{"compound": "amorphous InGaZnO4 quenched at 270 K/ps", "system": "O atom (bonded to 2 In and 1 Zn at 1.95 to 2.11 Å), defect-free, quenched sample 5", "method": "r2SCAN with semicore states", "remark": "such values missed their lab check; a learned potential made the glass", "¹⁷O quadrupole coupling constant (C_Q) [MHz]": 4.81}